Q: What does rev-vdW-DF2 give for the reaction Ti(N(CH3)2)3(Cp)* → Ti(N(CH3)2)2(Cp)* + N(CH3)2* on Si/Ti-terminated C54-TiSi2(131) (axes a < b < c) (remark: this method missed its lab check; an adsorbate's ring lies on the surface, and has nearly left its metal)?
A: The forward activation barrier from the adsorbed reactant is 0.94 eV.

Task: estimate the RPBE//rev-vdW-DF2 result for the surface reaction CHNH₂_ads → CHNH_ads + H_ads on RuAl(110), Al/Ru termination.
Answer: forward activation barrier from the adsorbed reactant 0.98 eV

Q: What does rev-vdW-DF2 give for the reaction Ti(CH3)Cl3* → Ti(CH3)Cl2* + Cl* on Si/Ti-terminated Ti5Si3(0001) (remark: this method missed its lab check; the program warned about an electronic state; it probably has a faster way to split)?
A: The forward activation barrier from the adsorbed reactant is 0.13 eV and the E_TS relative to the gas-phase reactant is -2.74 eV.

Task: estimate the rev-vdW-DF2 result for the reaction Ru(acac)2(CO)2* → Ru(CH3C(O)CHC(CH2)O)(acac)(CO)2* + H* on Ru(10-15) precovered with 1.2 acac per nm² (1.69 nm² cell, acac: acetylacetonate) (remark: this method missed its lab check on clean surfaces' barriers).
Answer: forward activation barrier from the adsorbed reactant 0.18 eV

Task: estimate the r2SCAN+rVV10//rev-vdW-DF2 result for Ir(acac)3* → Ir(CH₃C(O)CC(CH₃)O)(acac)2* + H* on CH₃-modified Ir(211) (CH₃ coverage 5.5 nm⁻²) (1.82 nm² cell, acac: acetylacetonate) (remark: the same calculation in rev-vdW-DF2 missed its lab check on clean surfaces' barriers).
Answer: forward activation barrier from the adsorbed reactant 0.96 eV and E_TS(covered) − E_TS(clean), both relative to the gas phase 2.84 eV

Q: What does RPBE//rev-vdW-DF2 give for the reaction Hf(CH3O)(MeCp)2* → Hf(CH3O)(MeCp)* + (MeCp)* on Hf/N-terminated HfN(100) (remark: only an estimate, as no saddle converged)?
A: The forward activation barrier from the adsorbed reactant is 0.26 eV.

Task: estimate the RPBE//rev-vdW-DF2 result for BH₂N(C(CH₃)(NCH₃))(CH₃)* → Me-amd* + BH₂* on the Ni(111) surface (Me-amd: N,N'-dimethylacetamidinate) (remark: a lower, chelated state may have been missed).
Answer: forward activation barrier from the adsorbed reactant 0.82 eV

Q: What does rev-vdW-DF2 give for the reaction Rh(CH2CHCHCH2)(Cp)* → Rh(Cp)* + CH2CHCHCH2* on Rh(111) precovered with 5.7 NH per nm² (A = 1.57 nm²) (remark: this method missed its lab check on clean surfaces' barriers; an adsorbate's ring lies on the surface, and has nearly left its metal; an adsorbed state may be short-lived; the barrier may be too high, as the path starts above the reactants' lowest state; the saddle has no imaginary mode on a rigid slab; DFT didn't follow the whole path)?
A: The forward activation barrier from the adsorbed reactant is 0.93 eV.

Q: What does optB88-vdW//rev-vdW-DF2 give for the MoOCl₂–O bond-breaking step MoO₂Cl₂* → MoOCl₂* + O* on Si-terminated t-MoSi₂(112) with 4.0 N(CH₃)₂ nm⁻² preadsorbed (A = 1.24 nm²) (remark: the same calculation in rev-vdW-DF2 missed its lab check on clean surfaces' barriers; the surface itself rearranges; it may split as it lands)?
A: The forward activation barrier from the adsorbed reactant is 0.27 eV.

Q: What does optB88-vdW//rev-vdW-DF2 give for the reaction Zr(CH3)Cp2* → ZrCp2* + CH3* on Al-terminated D023-ZrAl3(110) (remark: the same calculation in rev-vdW-DF2 missed its lab check)?
A: The forward activation barrier from the adsorbed reactant is 0.45 eV.

Task: estimate the r2SCAN+rVV10//rev-vdW-DF2 result for MoCl₅(ads) → MoCl₄(ads) + Cl(ads) on Mo₃Si(110) (Si termination, H precoverage 14.8 nm⁻²) (A = 1.35 nm²) (remark: the same calculation in rev-vdW-DF2 missed its lab check on clean surfaces' barriers; the layer rearranges into a higher form than its reference, and a lower one may exist; a lower path, on which other bonds change too, may exist).
Answer: forward activation barrier from the adsorbed reactant 0.24 eV and E_TS(covered) − E_TS(clean), both relative to the gas phase 0.19 eV

Task: estimate the RPBE//rev-vdW-DF2 result for the reaction Al(N(CH3)2)2(hfac)* → Al(N(CH3)2)(hfac)* + N(CH3)2* on Al/Cu-terminated η2-CuAl(001) (axes b < c < a) (hfac: hexafluoroacetylacetonate).
Answer: forward activation barrier from the adsorbed reactant 0.51 eV and E_TS relative to the gas-phase reactant -0.64 eV

Q: What does rev-vdW-DF2 give for the dissociation of adsorbed SiH(CH₃)₃ into adsorbed Si(CH₃)₃ and H on I-precovered Mo(110) (5.3 I atoms per nm²) (A = 1.12 nm²) (remark: this method missed its lab check on clean surfaces' barriers)?
A: The forward activation barrier from the adsorbed reactant is 0.58 eV.

Q: What does r2SCAN+rVV10//rev-vdW-DF2 give for O loss from HCHO* to give CH₂* and O* on the N-terminated (101̄1) facet of epsilon-TaN (remark: the same calculation in rev-vdW-DF2 missed its lab check)?
A: The forward activation barrier from the adsorbed reactant is 0.89 eV and the E_TS relative to the gas-phase reactant is -2.66 eV.

Q: What does rev-vdW-DF2 give for the surface reaction CH₃C(O)CC(CH₃)O_ads → CH₃CCC(CH₃)O_ads + O_ads on CoSi₂(110), Co/Si termination (remark: this method missed its lab check; the surface itself rearranges)?
A: The forward activation barrier from the adsorbed reactant is 0.58 eV.

Task: estimate the optB88-vdW//rev-vdW-DF2 result for SiHCl₃* → SiCl₃* + H* on Ni/Si-terminated NiSi(111) with 1.9 acac per nm² (1.54 nm² cell, acac: acetylacetonate) (remark: the same calculation in rev-vdW-DF2 missed its lab check on clean surfaces' barriers).
Answer: forward activation barrier from the adsorbed reactant 0.51 eV and E_TS relative to the gas-phase reactant -0.14 eV

Q: What does optB88-vdW//rev-vdW-DF2 give for adsorbed Al(C₂H₅)₃I → adsorbed Al(C₂H₅)₃ + adsorbed I on θ-CuAl₂(101) with Al/Cu termination (remark: the same calculation in rev-vdW-DF2 missed its lab check; only an estimate, as no saddle converged)?
A: The forward activation barrier from the adsorbed reactant is 0.18 eV.

Q: What does RPBE//rev-vdW-DF2 give for HCl dissociation (HCl* → Cl* + H*) on NbSi₂(101̄2), Si terminated, at a Cl precoverage of 9.1 per nm² (A = 1.53 nm²) (remark: the surface itself rearranges; the layer rearranges into a lower form than its reference; the layer has a lower arrangement that the search missed; counts from the reactant's rearranged layer; the search may have missed a lower arrangement of the layer; may include a further rebuilding of the surface)?
A: The forward activation barrier from the adsorbed reactant is 1.44 eV.

Q: What does rev-vdW-DF2 give for the surface reaction Mo(HBr)(NH₂)Br(ads) → Mo(NH₂)Br(ads) + HBr(ads) on Mo/N-terminated β-Mo₂N(001) (remark: this method missed its lab check)?
A: The forward activation barrier from the adsorbed reactant is 0.13 eV.

Q: What does r2SCAN+rVV10//rev-vdW-DF2 give for SiH₃Cl* → SiH₂Cl* + H* on Cl-precovered Co/Si-terminated CoSi(100) (8.5 Cl/nm²) (A = 1.17 nm²) (remark: the same calculation in rev-vdW-DF2 missed its lab check on clean surfaces' barriers; the surface itself rearranges; an adsorbed state may be short-lived; the slab's lower magnetic state isn't used)?
A: The forward activation barrier from the adsorbed reactant is 0.71 eV.

Q: What does RPBE//rev-vdW-DF2 give for the reaction SiH₃Br* → SiH₃* + Br* on Si-terminated ZrSi₂(021) (axes c < a < b)?
A: The forward activation barrier from the adsorbed reactant is 0.25 eV and the E_TS relative to the gas-phase reactant is 0.31 eV.

Q: What does optB88-vdW//rev-vdW-DF2 give for the reaction CH3C(O)2CHC(CH3)O* → CH3C(CH)O* + CH3C(O)O* on Pt(111) (remark: the same calculation in rev-vdW-DF2 missed its lab check)?
A: The forward activation barrier from the adsorbed reactant is 0.12 eV.

Q: What does RPBE//rev-vdW-DF2 give for the surface reaction Si₂H₆* → SiH₃SiH₂* + H* over IrSi(011), Si-terminated, axes b < a < c, with a preadsorbed Si density of 7.6 per nm² (A = 1.57 nm²) (remark: the reactant is unbound in this method, so this means little)?
A: The forward activation barrier from the adsorbed reactant is 0.26 eV.

Task: estimate the optB88-vdW//rev-vdW-DF2 result for the reaction SiF* → F* + Si* on Si-terminated tetragonal WSi2(112) precovered with 4.8 Cl per nm² (A = 1.24 nm²) (remark: the same calculation in rev-vdW-DF2 missed its lab check on clean surfaces' barriers).
Answer: forward activation barrier from the adsorbed reactant 1.39 eV and E_TS(covered) − E_TS(clean), both relative to the gas phase 0.59 eV